The beryllium–carbon complex (Be(Al)–C(N)) in wurtzite aluminium nitride (charge -1, spin 1/2, about C3v symmetry, nucleus: Al with 4 N at 1.88 to 1.90 Å, 4.32 Å from the atom with the most spin, mean of 6 alike) was studied in PBEsol on HSE06 geometries (remark: the isotropic part lacks core polarization), where its isotropic component of the aluminum-27 hyperfine interaction equals 1.43 MHz and its ²⁷Al dipolar hyperfine coupling b (A∥ = a_iso + 2b) equals 0.39 MHz.